[RPBE] alpha-MoSi2, Mn-on-Mo substitution (remark: not checked against measurements): relaxation volume ΔV_rel = -4.9 Å³, m_loc (solute) = 0.0 μ_B, difference in total spin moment between the defective and perfect supercells, M(defect) − M(perfect) = 0.0 μ_B, dE_f/dε for biaxial strain in the (001) plane, tension positive = 71 meV/%, dE_f/dε (uniaxial stress ∥ [100], tensile ε > 0) = 27 meV/%
[HSE] W substituting for an inner N atom in freestanding single-layer WSi2N4 (remark: such sites, shapes and spins missed their lab check): net spin polarization N_↑ − N_↓ in the +1 charge state = 0.0 μ_B, net spin polarization N_↑ − N_↓ in the 0 charge state = 1 μ_B, net spin polarization N_↑ − N_↓ in the -1 charge state = 0.0 μ_B, net spin polarization N_↑ − N_↓ in the -2 charge state = 3 μ_B
[LAK ΔSCF on r2SCAN geometries] amorphous In-Ga-O with In:Ga = 1:2, O atom (of those within 4 Å) whose 1s level changes most at an O vacancy holding one H (charge +1) (remark: not checked against measurements; a learned potential made the glass; without the cell's charged background, about 0.2 eV higher per unit of positive charge; some sites include a lasting rearrangement of the glass): average O 1s binding energy shift of 6 sites with respect to the O average in the defect-free film = 0.34 eV, ΔBE(O 1s) relative to the O mean in the defect-free film (min of 6 sites) = -0.10 eV, O 1s chemical shift with respect to the average O 1s binding energy in the defect-free film, highest of 6 sites = 0.83 eV
[HSE06 (partly with r2SCAN force constants) + T-matrix] 4H-SiC, Zr-on-C substitution, 4H phase, k site of the C sublattice, net charge +2, with off-center relaxation of Zr (remark: not checked against measurements; the defect's scattering is probably a little low; a weak resonance can come from the cell's size; from a small supercell, whose images affect the defect strongly): phonon-scattering resonance frequency f_res = 2.8 THz
[ωB97M-V//ωB97X-D3(BJ)] gas-phase dissociation Mo(EtCp)(CO)⁺ → Mo(CO)⁺ + EtCp (remark: not checked against measurements): dissociation energy at 0 K = 4.10 eV
[r²SCAN] Al3Ti (I4/mmm), Mg-on-Ti substitution, TiAl3 prototype, Pearson symbol tI8 (remark: not checked against measurements): defect formation energy relative to the lowest-energy Mg site at the Al-rich limit where a native defect becomes spontaneous = 0.00 eV, defect formation energy relative to the lowest-energy Mg site at the Ti-rich limit where a native defect becomes spontaneous = 1.37 eV, defect formation energy relative to the lowest-energy Mg site, with chemical potentials halfway between their extremes = 0.05 eV
[ωB97M-V/SMD//B3LYP-D4 with 12 explicit outer waters] ionization of neutral VOCl2(OH)(H2O)2 in water yielding the VO2Cl2⁻ anion, H⁺ and 2 H2O (remark: this method missed its lab check; the method's mean absolute error on like measurements is 1.6 log units; a species may have a lower form): −log Ka at 25 °C = 0.7, ΔG° of reaction at 25 °C = 3.8 kJ/mol
[RPBE ΔSCF on r2SCAN+rVV10 geometries] Mo(110), with half a layer of O in threefold hollows (2×1), I atom (bonded to C, and to 2 Mo of the surface) of intact adsorbed EtI, coverage 0.89 per nm² (remark: its lab check passed, but had no case like this): I 3d5/2 core-level binding energy relative to EF (calibrated against one experimental peak) = 620.54 eV
[scalar-relativistic CCSD(T)] isolated system of one neutral silicon atom and one neutral rubidium atom, state: lowest found, energy reference: free atoms (remark: not checked against measurements): interaction energy ΔE_int at 0.7 Å = 365.7 eV, interaction energy ΔE_int at 0.8 Å = 237.9 eV, interaction energy ΔE_int at 0.9 Å = 162.6 eV, interaction energy ΔE_int at 1 Å = 113.1 eV, interaction energy ΔE_int at 1.1 Å = 77.97 eV, interaction energy ΔE_int at 1.2 Å = 53.37 eV
[r²SCAN] InAs (F-43m) with Si on 3.12% of the As sites (5.6×10²⁰ cm⁻³), periodic array of neutral dopants, at the undoped r2SCAN+rVV10 lattice, no spin-orbit coupling (remark: not checked against measurements): hole Fermi energy Ev − EF of the undoped host at equal hole density in the rigid-band approximation = 0.182 eV, DOS at the Fermi level in the rigid-band approximation (undoped host, same hole density) = 4.7e+21 per eV per cm³
[r2SCAN+rVV10] (001)-oriented TiO2/SiO2 superlattice in the rutile structure, 7/1 cation-plane stacking, zero stress, C2/m symmetry (remark: not checked against measurements): effective coordination number (ECN) of silicon = 5.9, largest Si displacement magnitude u_max from ideal positions = 0.00 Å, largest O displacement magnitude u_max from ideal positions = 0.16 Å
[optB88-vdW//rev-vdW-DF2] the reaction SiHF3* → SiF3* + H* on Co/Si-terminated CoSi(100) (remark: not checked against measurements): reaction energy with each species adsorbed separately = -0.06 eV
[RPBE at r2SCAN's lattice] low quartz (SiO2), C at an interstitial site, charge -1, C1 symmetry, local vibrational mode: the 2nd highest of 2, an asymmetric Si-C-Si stretch, in a phonon gap (remark: its lab check passed, but had no case like this): harmonic frequency ω = 982 cm-1
[r²SCAN] bcc Ta, Pd on a lattice site (remark: the same calculation in PBEsol missed its lab check): triply degenerate eigenvalue of the elastic dipole tensor (> 0 for dilatation of the crystal) = -5.0 eV
[r²SCAN] underdense amorphous InGaZnO4 of density 4.75 g/cm³, In atom (bonded to 6 O; 3.62 Å from the defect) at an O vacancy holding one H (charge +1; as H on metal; the missing O was bonded to 1 In, 1 Ga and 2 Zn; nearest metals Zn at 1.7 Å, Zn at 1.9 Å, Ga at 2.2 Å, In at 2.5 Å and Zn at 3.1 Å) (remark: not checked against measurements; a learned potential made the glass; without the cell's charged background, about 0.2 eV higher per unit of positive charge; with the core hole its sign may differ): initial-state ΔBE(In 1s) vs. the In mean in the defect-free film = 0.22 eV, change in the atom's initial-state In 1s binding energy on introducing the defect = 0.01 eV
[a collision-limit estimate on ωB97M(2)//PBE0-D3(BJ)] gas-phase reaction Be(NEt2)2 → Be(NEt2) + NEt2 (remark: not checked against measurements): common logarithm of an upper bound on the high-pressure-limit rate constant in s⁻¹ at 200 °C = -27.9, common logarithm of an upper bound on the high-pressure-limit rate constant in s⁻¹ at 300 °C = -19.6, common logarithm of an upper bound on the high-pressure-limit rate constant in s⁻¹ at 400 °C = -13.8
[HSE] rhombohedral AlF3, B-on-Al substitution: distance between B and its nearest neighbor F in the +2 charge state = 1.39 Å, B displacement from the ideal lattice site, charge state +2 = 0.70 Å, distance between B and its nearest neighbor F in the +1 charge state = 1.37 Å, B displacement from the ideal lattice site, charge state +1 = 0.63 Å, distance between B and its nearest neighbor F in the 0 charge state = 1.38 Å, B displacement from the ideal lattice site, charge state 0 = 0.57 Å
[rev-vdW-DF2] CH3NH2(ads) → CH3NH(ads) + H(ads) on Si-terminated TaSi2(10-12) (remark: this method missed its lab check): activation energy (Ea) relative to the adsorbed reactant state = 0.96 eV, ETS relative to the gas-phase reactant = -0.09 eV
[ωB97M-V//ωB97X-D3(BJ)] gaseous Mo(NH2)3⁻, triplet, anion of: triamidomolybdenum (remark: the singlet is spin-contaminated, so the true gap is probably about twice this): ΔE(triplet → singlet) excluding zero-point energy = 0.44 eV
[scalar-relativistic r2SCAN] an isolated pair of neutral Cl and Pd atoms, lowest electronic state found, spin-unrestricted: expectation value of S² at a separation of 2 Å = 0.75
[ωB97M-V/SMD//B3LYP-D4] the aqueous oxidation of the Ge-H bond of GeH(GeH3)F-H (a cluster model of germanium) by peracetic acid, 3 further explicit waters, etchant at 1 mol/L, multistep oxidation (remark: this method missed its lab check): Eel(reactant complex) − Eel(separated reactants) = -32.6 kJ/mol, ΔE_elec of the intermediate (adduct) vs. separated reactants = -34.7 kJ/mol, ΔE_elec of the product complex vs. separated reactants = -423.5 kJ/mol
[r²SCAN] Y-doped t-ZrO2 (P42/nmc, 12.5% cation substitution, 3.12% of O sites vacant for charge compensation, dopants filling successive cation planes normal to the polar-phase c axis), variable-cell relaxation to zero stress, Zr28Y4O62 supercell (remark: not checked against measurements): calculated bandgap energy (counting any defect levels) = 4.5 eV
[r²SCAN] one Cl atom replacing one O atom in amorphous In-Zn oxide (In:Zn atomic ratio 1:5), O site, originally CN = 4 with r(O–Zn) = 1.98, 2.01 Å and r(O–In) = 2.16, 2.23 Å, EC − EF = 0, w.r.t. ½Cl2 and ½O2 (remark: a learned potential made the glass; not checked against measurements; one site in one model): formation energy at charge +1 = 1.04 eV
[scalar-relativistic r2SCAN] an isolated pair of neutral Sr and Nb atoms, lowest electronic state found, spin-unrestricted: excess of α over β electrons at an interatomic distance of 1.3 Å = 3, excess of α over β electrons at an interatomic distance of 1.4 Å = 3, excess of α over β electrons at an interatomic distance of 1.5 Å = 3, excess of α over β electrons at an interatomic distance of 1.6 Å = 3, excess of α over β electrons at an interatomic distance of 1.8 Å = 3, excess of α over β electrons at an interatomic distance of 2 Å = 5
[r2SCAN+rVV10] a-Al2O3 with 7.2 OH groups per nm² after chemisorption of Ru(PhEt)(Et-chd) at a surface O-H site to form O-Ru(PhEt)(Et-chd·H)*, reaction Ru(PhEt)(Et-chd·H)* + H2 → RuH(PhEt)* + Et-chd·H2, cell footprint 1.11 nm² (remark: one patch of a glass that a learned potential made; the slab has a lower form): final-state (FS) bond length of the new Ru–H bond = 1.60 Å
[r²SCAN] Al2Y (Fd-3m), Al antisite on the Y site: relaxation volume in a 192-site supercell = -7.7 Å³, distance from the point-defect atom to the closest yttrium atom = 3.25 Å, net atomic charge of the Al defect atom from Bader analysis = -0.10 e
[ωB97M-V//r2SCAN+rVV10] amorphous Si3N4 film surface with NH2 and NH site densities of 4.3 and 4.3 nm⁻², respectively, 1,2-ethanedithiol adsorbed, cell footprint 1.16 nm² (remark: not checked against measurements; one patch of a glass that a learned potential made; the slab has a lower form): ΔE_ads for the molecularly adsorbed state (negative = stable) = -0.82 eV
[B2GP-PLYP-D3(BJ)//ωB97X-D3(BJ)] dissociation of GaCl2I into GaClI and Cl in the gas phase (remark: not checked against measurements): energy required to break the bond at T = 0 K = 4.01 eV
[PBE0-D3(BJ)/SMD//B3LYP-D4] the aqueous reaction H3PO4 + InCl2(SbH2)(H2O) → P(O)(OH)2(OInCl2(H2O)) + SbH3, undissociated molecules at 1 mol/L in pure water, no explicit solvent (remark: checked against only a few measurements): reaction free energy at 25 °C = 36.9 kJ/mol
[r2SCAN+rVV10] Sn(NMe2)4 adsorbed on hydroxylated bixbyite Y2O3(111), with 3.1 bridging OH per nm², 0.52 intact molecules per nm²: shortest N(adsorbate)-Y(surface) bond length = 2.58 Å, shortest Sn(adsorbate)-O(surface) bond length = 2.15 Å, largest Δd(Sn-N) on adsorption = 0.104 Å, largest Δd(C-N) on adsorption = 0.025 Å, largest Δd(C-H) on adsorption = 0.010 Å
[ωB97X-D3(BJ)] gas-phase reaction SiCl(CH3)3 + cyclo[CH2SiH2CH2SiH2] → Si(CH3)3(CH2SiH2CH2SiH2Cl), second reactant: a molecular model of a carbosilane ring of two Si; surface modeled: a low-k organosilicate: ΔrS(298 K, 1 bar) = -155.4 J/(mol K), zero-point energy correction to the reaction enthalpy = 7.8 kJ/mol
[ωB97M-V//ωB97X-D3(BJ)] TaF3(NH2) + F⁻ channel of DEA to gaseous TaF4(NH2) (remark: not checked against measurements): thermochemical threshold Eth(0 K) = 2.89 eV